Simulation summary

Calculations on intermetallic Ca₄NiCo₃ [Pmm2] with PET-OMat-S (machine-learned potential) yield a lowest optical phonon frequency at Γ (imaginary shown as negative) of 51.01 cm-1.

Calculations on platinum palladium phosphide (PtPd₃P) [C2/m] ((001) biaxial strain, ε∥ = +2%, ε⊥ = 0) with HSE yield an electronic density of states near the Fermi level (within about 0.2 eV) of 0.286 states/eV per atom.